Simulation summary

Crystal  Symmetry  Method  Shear modulus [GPa]  Young's modulus [GPa]  Poisson ratio  Density [g/cm³]  Hydrostatic bulk modulus [GPa]  Universal anisotropy index
YPdPb  P-62m  r2SCAN  40.3  105  0.31  9.84  91.2  0.54
Sc4Mg5Ni2  P2/m  r2SCAN  21.0  55.4  0.32  2.98  51.2  1.7